Computed values

compound & space group & case & method & remark & result \\
\hline
anatase titanium dioxide & - & Y(Ti), net spin moment: 1 μB for charge 0, 0 μB for charge -1 & r2SCAN & the same atoms are lower as another defect; such barriers missed their lab check, and real ones can be far lower & classical electron trapping barrier from configuration-coordinate potential energy curves, defect charge 0 before capture 0.20 eV \\
c-indium oxide & - & Os(In), In site type: 6 × O at mean 2.19 Å, spin polarization 2 μB at q = +3 and 3 μB at q = +2, metastable minimum used for q = +2 & HSE06 & the host also self-traps holes; such barriers missed their lab check, and real ones can be far lower & classical hole capture barrier at charge +2 from the configuration coordinate diagram 0.00 eV; Marcus hole-capture barrier, q = +2 0.00 eV \\
4H-SiC & P63mc & B on C's site next to Mg on Si's site, on the hexagonal site of Si and the quasi-cubic site of C, net spin 1 μB at charge 0 and 0 μB at charge -1 & HISS & one charge is never the lowest (negative U); from an extrapolated curve; such barriers missed their lab check, and real ones can be far lower & classical hole capture barrier at charge -1 from the configuration coordinate diagram 0.17 eV \\
monoclinic hafnium oxide & - & Sc(Hf)–Vac(O) pair, 3-fold Hf-coordinated O site, mean distance 2.08 Å, total magnetic moment 1 μB for q = +2 and 0 μB for q = +1 & HISS & the host also self-traps holes; from an extrapolated curve; such barriers missed their lab check, and real ones can be far lower & classical hole capture barrier at charge +1 from the configuration coordinate diagram 0.09 eV; Marcus hole-capture barrier, q = +1 0.10 eV \\
α-Al2O3 & R-3c & F on O's site next to interstitial H, net spin 0 μB at charge +2 and 1 μB at charge +1, in a metastable form at charge +2 & DD-r2SCAN & one charge is never the lowest (negative U); the pair isn't bound at some charges; one vibration describes it poorly; from an extrapolated curve; such barriers missed their lab check, and real ones can be far lower & classical electron trapping barrier from configuration-coordinate potential energy curves, defect charge +2 before capture 0.14 eV; Marcus barrier height for electron trapping at the defect with charge +2 0.09 eV \\
wurtzite aluminum nitride & P63mc, no. 186 & K(Al), net spin moment: 1 μB for charge -1, 0 μB for charge -2 & HISS & such barriers missed their lab check, and real ones can be far lower & classical electron trapping barrier from configuration-coordinate potential energy curves, defect charge -1 before capture 2.20 eV; Marcus barrier height for electron trapping at the defect with charge -1 2.26 eV; Marcus hole-capture barrier, q = -2 0.74 eV \\
alpha-quartz silica & P3221, no. 154 & C(O)–Vac(O) pair, net spin moment: 2 μB for charge 0, 1 μB for charge -1 & DD-r2SCAN & the spin is unsure; such barriers missed their lab check, and real ones can be far lower & classical electron trapping barrier from configuration-coordinate potential energy curves, defect charge 0 before capture 1.91 eV; Marcus barrier height for electron trapping at the defect with charge 0 1.89 eV \\
ordered Hf0.5Zr0.5O2 & Pc, no. 7 & Ta(Hf), net spin moment: 1 μB for charge 0, 2 μB for charge -1 & DD-r2SCAN & from an extrapolated curve; such barriers missed their lab check, and real ones can be far lower & classical electron trapping barrier from configuration-coordinate potential energy curves, defect charge 0 before capture 0.01 eV \\
zinc-blende gallium arsenide & F-43m, no. 216 & Te(As)–Vac(As) pair, net spin moment: 0 μB for charge +2, 1 μB for charge +1 & HISS & one charge is never the lowest (negative U); such barriers missed their lab check, and real ones can be far lower & classical hole capture barrier at charge +1 from the configuration coordinate diagram 0.14 eV; Marcus hole-capture barrier, q = +1 0.08 eV \\
β-Ga2O3 & C2/m & N on O's site next to a vacancy of O, on the O site with 4 Ga neighbours at a mean 2.01 Å and the O site with 3 Ga neighbours at a mean 1.87 Å, net spin 1 μB at charge +2 and 0 μB at charge +1, in a metastable form at charge +1 & DD-r2SCAN & the host also self-traps holes; such barriers missed their lab check, and real ones can be far lower & classical hole capture barrier at charge +1 from the configuration coordinate diagram 0.92 eV; Marcus hole-capture barrier, q = +1 0.81 eV \\
wurtzite GaN & P63mc & Mn on Ga's site next to interstitial H, net spin 3 μB at charge +2 and 4 μB at charge +1 & DD-r2SCAN & the pair isn't bound at some charges; the carrier changes its orbital on the way; such barriers missed their lab check, and real ones can be far lower & classical hole capture barrier at charge +1 from the configuration coordinate diagram 0.03 eV; Marcus hole-capture barrier, q = +1 0.03 eV \\
rhombohedral perovskite lanthanum aluminate & - & Fe(Al), net spin moment: 5 μB for charge 0, 4 μB for charge -1 & HISS & from an extrapolated curve; such barriers missed their lab check, and real ones can be far lower & classical electron trapping barrier from configuration-coordinate potential energy curves, defect charge 0 before capture 0.27 eV \\
hexagonal La2O3 & P-3m1 & C on O's site, net spin 2 μB at charge +2 and 1 μB at charge +1 & r2SCAN & one charge is never the lowest (negative U); the host also self-traps holes; such barriers missed their lab check, and real ones can be far lower & classical hole capture barrier at charge +1 from the configuration coordinate diagram 0.53 eV; Marcus hole-capture barrier, q = +1 0.45 eV \\
α-beryllium oxide & - & B(Be), total magnetic moment 1 μB for q = -2 and 0 μB for q = -3, metastable configuration at q = -3 & HISS & it has rearranged away from the named sites; one charge is never the lowest (negative U); such barriers missed their lab check, and real ones can be far lower & classical electron trapping barrier from configuration-coordinate potential energy curves, defect charge -2 before capture 0.01 eV; Marcus barrier height for electron trapping at the defect with charge -2 0.01 eV \\
cassiterite (tin dioxide) & - & S(O), net spin moment: 1 μB for charge +5, 0 μB for charge +4 & r2SCAN & one charge is never the lowest (negative U); the same atoms are lower as another defect; it has rearranged away from the named sites; an unsure charge correction; one charge would lose its carrier to a band; from an extrapolated curve; such barriers missed their lab check, and real ones can be far lower & classical electron trapping barrier from configuration-coordinate potential energy curves, defect charge +5 before capture 0.09 eV; Marcus barrier height for electron trapping at the defect with charge +5 0.06 eV; Marcus hole-capture barrier, q = +4 0.39 eV \\
m-zirconia & - & Mg(Zr), net spin moment: 0 μB for charge 0, 1 μB for charge -1 & HISS & a lower electronic state was found; one charge is never the lowest (negative U); one vibration describes it poorly; the host also self-traps holes; such barriers missed their lab check, and real ones can be far lower & classical hole capture barrier at charge -1 from the configuration coordinate diagram 0.65 eV \\